{"compound": "white tin (Sn)", "system": "(100) surface, 8.7 Å film", "measured": "Sn (I41/amd): mean surface energy = 0.685 J/m² (at the melting point)", "method": "PET-OMat-S (machine-learned potential)", "surface energy [J/m2]": 0.4}
{"compound": "NiRu", "space_group": "R-3m, No. 166", "system": "Al atom occupying a Ni lattice site (Al_Ni), 1 in 16", "method": "DFT-PBE", "lattice constant a [Å]": 2.625, "lattice constant c [Å]": 12.65, "mean distance from the doped site to its 12 nearest neighbours [Å]": 2.640, "change in volume per atom [%]": 0.670}
{"compound": "InAu3", "space_group": "Pmmn, No. 59", "system": "(100) surface, 9.4 Å film", "method": "WC", "remark": "doubtful: it includes the strain energy of another functional's geometry", "surface energy [J/m2]": 0.8}
{"compound": "Sn2Ge2S3Te", "space_group": "Pm, No. 6", "system": "atomically thin sheet, 2 layers", "method": "rev-vdW-DF2", "mean distance to the nearest neighbour [Å]": 2.573, "height between the outermost atoms [Å]": 18.88, "mean spacing of the layers [Å]": 10.83}